| Crystal | Symmetry | System | lab value | Method | Remark | Work function [eV] |
|---|---|---|---|---|---|---|
| 1T-titanium diselenide | - | free-standing 2D crystal, 1L | - | r2SCAN+D3(BJ) | doubtful | 5.4 |
| vanadium dioxide(B) | C2/m, No. 12 | (001) facet, 18.5 Å thick | VO2 (P21/c): work function = 4.81 eV | revPBE | - | 4.5 |
| HfNbN2 (010) surface | C2/m, No. 12 | 4.6 Å thick | - | r²SCAN | - | 4.0 |
| theta-TaN | P-6m2 | (11-20) surface, 7.4 Å film | TaN (phase not stated): work function = 4.3 eV (film, approximate, gate metal) | r²SCAN | - | 4.6 |
| FeNiB2 | Pmn21 | (100) surface, 9.2 Å film | - | GGA-PBEsol | doubtful | 5.2 |
| SnGeSb2 | R3m | (11-20) surface, 7.3 Å film | - | LDA | doubtful | 4.7 |
| aluminum (110) surface | Fm-3m, No. 225 | 9.9 Å thick | work function = 4.06 eV (fcc, (110) face) | GGA-PBE | - | 4.0 |
| B2 CoGa (110) surface | Pm-3m, No. 221 | 10.2 Å thick | - | r2SCAN+rVV10 | - | 5.0 |
| Ba2PdO3 | - | (100) slab, slab thickness of about 10 Å | - | GGA-PBEsol | - | 2.5 |
| MgAg (110) surface | Pm-3m, No. 221 | 11.4 Å thick | - | revPBE | - | 3.6 |
| corundum vanadium trioxide (0001) surface | - | 9.5 Å thick | V2O3 (R-3c): work function = 4.9 eV (photoemission spectroscopy) | GGA-PBEsol | - | 3.3 |
| PtNiGe2 (100) surface | Pmn21, No. 31 | 7.2 Å thick | - | WC | - | 4.6 |
| iron diantimonide | - | (010) slab, ~13 Å thick, outermost Sb replaced by As | - | LDA | - | 4.8 |
| α-nickel monosulfide (10-10) surface | P63/mmc, No. 194 | 9.0 Å thick | - | r²SCAN | - | 5.5 |
| Rh2Al9 | - | (001) slab, slab thickness of about 9 Å | - | revPBE | - | 4.3 |
| CaBeTiPb2 (100) surface | P4/nmm, No. 129 | 9.0 Å thick | - | r²SCAN | - | 3.5 |